According to LAK on r²SCAN geometries, a Ga atom (bonded to 4 O at 1.82 to 1.89 Å) in amorphous InGaZnO4 of low density (5.53 g/cm³) (defect-free, quenched sample 5) (remark: such values missed their lab check; a learned potential made the glass) has a ⁷¹Ga quadrupolar coupling constant C_Q of 14.6 MHz.